We ran PBEsol + defect scattering theory on the titanium vacancy complexed with interstitial carbon (V_Ti–C_i) in titanium disilicide (No. 70) (in a hole beside the vacant site, with a the shortest axis and c the longest) (remark: not checked against measurements) and found that its Δρ0,avg/c in the dilute limit is 44.9 μΩ cm per at.%.
We ran PBEsol + defect scattering theory on the copper vacancy complexed with interstitial nitrogen (V_Cu–N_i) in AlCu (No. 12) (vacant Cu 4i site, closest neighbor Al (2.49 Å), cell angle β = 125°) (remark: not checked against measurements) and found that its Δρ0,avg/c in the dilute limit is 22.1 μΩ cm per at.%.
When interstitial N next to a vacancy of Ag in Ag (Fm-3m) is calculated with r²SCAN + defect scattering theory, the Δρ0/c in the dilute limit is 10.2 μΩ cm per at.%.
We ran r²SCAN + defect scattering theory on interstitial oxygen (O_i) in Al3Ni2 (No. 164) (after kicking one nickel atom out of its site) (remark: not checked against measurements; less reliable, as a host atom has left its site) and found that its Δρ0,avg/c in the dilute limit is 30.4 μΩ cm per at.%, its dρ_0,a/dc (c → 0) is 25.9 μΩ cm per at.% and its specific residual resistivity along the c axis (dilute limit) is 39.5 μΩ cm per at.%.
We ran LAK + defect scattering theory on the aluminum vacancy complexed with interstitial nitrogen (V_Al–N_i) in ReAl6 (No. 63) (vacancy on the 8f Al site, in another hole beside the vacant site) (remark: not checked against measurements; only the initial slope, as a whole at.% may add far less) and found that its Δρ0,avg/c in the dilute limit is 99.3 μΩ cm per at.%.
We ran r²SCAN + defect scattering theory on the rearranged defect that replaces one Zr with B in zirconium disilicide (No. 63) (remark: not checked against measurements; less reliable, as a host atom has left its site) and found that its Δρ0,avg/c in the dilute limit is 37.0 μΩ cm per at.%, its dρ_0,a/dc (c → 0) is 28.2 μΩ cm per at.%, its Δρ0,b/c in the dilute limit is 59.7 μΩ cm per at.% and its specific residual resistivity along the c axis (dilute limit) is 23.2 μΩ cm per at.%.
We ran PBEsol + defect scattering theory on interstitial O next to a vacancy of Al in Al4Ca (I4/mmm) (vacancy on the 4d Al site) (remark: not checked against measurements) and found that its Δρ0,avg/c in the dilute limit is 31.2 μΩ cm per at.%.
When the lanthanum vacancy complexed with interstitial oxygen (V_La–O_i) in LaAl2 (No. 227) is calculated with RPBE + defect scattering theory (remark: not checked against measurements), the Δρ0/c in the dilute limit is 45.5 μΩ cm per at.%.
We ran PBEsol + defect scattering theory on the aluminum vacancy complexed with interstitial carbon (V_Al–C_i) in titanium trialuminide (No. 139) (vacancy on the 4d Al site of the D0₂₂ structure) (remark: not checked against measurements) and found that its Δρ0,avg/c in the dilute limit is 24.4 μΩ cm per at.%.
We ran LAK + defect scattering theory on P on Si's site near Si on Rh's site in RhSi (Pnma) (remark: not checked against measurements; only the initial slope, as a whole at.% may add far less) and found that its Δρ0,avg/c in the dilute limit is 226 μΩ cm per at.%.
We ran r²SCAN + defect scattering theory on the rearranged defect that began as C on Al's site in Nb3Al (Pm-3n) (remark: not checked against measurements; the lattice has imaginary phonons in one or more functionals; may not be converged with the cell's size; a host atom left its site as it relaxed; probably only metastable against splitting into two defects) and found that its Δρ0/c in the dilute limit is 54.7 μΩ cm per at.%.
When the aluminum vacancy complexed with interstitial carbon (V_Al–C_i) in WAl5 (No. 182) (Al vacancy, Wyckoff position 6g) is calculated with r²SCAN + defect scattering theory (remark: not checked against measurements; only the initial slope, as a whole at.% may add far less), the Δρ0,avg/c in the dilute limit is 51.3 μΩ cm per at.%, the dρ_0,a/dc (c → 0) is 46.2 μΩ cm per at.% and the specific residual resistivity along the c axis (dilute limit) is 61.4 μΩ cm per at.%.
We ran RPBE + defect scattering theory on the aluminum vacancy complexed with interstitial nitrogen (V_Al–N_i) in zirconium trialuminide (No. 139) (vacancy on the 4d Al site, in a hole beside the vacant site, D023 structure) (remark: not checked against measurements) and found that its Δρ0,avg/c in the dilute limit is 36.9 μΩ cm per at.%.
We ran LAK + defect scattering theory on an added Al atom in Al3Li (Pm-3m) (having taken the site of one Li, which it pushed off) (remark: not checked against measurements; less reliable, as a host atom has left its site) and found that its Δρ0/c in the dilute limit is 4.53 μΩ cm per at.%.
When a vacancy complexed with interstitial carbon (V_Ru–C_i) in ruthenium (No. 194) is calculated with RPBE + defect scattering theory, the Δρ0,avg/c in the dilute limit is 8.45 μΩ cm per at.%.
We ran LAK + defect scattering theory on the rearranged defect that replaces one Ti with B in titanium monosilicide (No. 62) (remark: not checked against measurements; only the initial slope, as a whole at.% may add far less; less reliable, as a host atom has left its site) and found that its Δρ0,avg/c in the dilute limit is 71.6 μΩ cm per at.%.
When an added Hf atom in Al3Hf (I4/mmm) (having taken the site of one Al, which it pushed off, D022 structure) is calculated with RPBE + defect scattering theory (remark: not checked against measurements; less reliable, as a host atom has left its site), the Δρ0,avg/c in the dilute limit is 19.1 μΩ cm per at.%.
We ran r²SCAN + defect scattering theory on the aluminum vacancy complexed with interstitial carbon (V_Al–C_i) in LuAl3 (No. 221) (remark: not checked against measurements) and found that its Δρ0/c in the dilute limit is 18.6 μΩ cm per at.%.
When interstitial nitrogen (N_i) in platinum dialuminide (No. 225) (after kicking one platinum atom out of its site) is calculated with PBEsol + defect scattering theory (remark: not checked against measurements; less reliable, as a host atom has left its site), the Δρ0/c in the dilute limit is 18.2 μΩ cm per at.%.